compound, case, theory, smallest Wiberg bond index for carboxy O atoms bound to Mn, highest Mn–O(carboxyl) Wiberg bond order, Mn–Ow Wiberg bond index (min), max. WBI(Mn–OH2)
aqueous [Mn(C2HO4)(H2O)4]⁺ ion, "octahedral, sextet, ligand bound by 2 carboxyl O, protonated at carboxyl O; ligand, in any protonation state: oxalate", ωB97M-V/SMD//B3LYP-D4 with no outer waters, 0.12, 0.18, 0.15, 0.16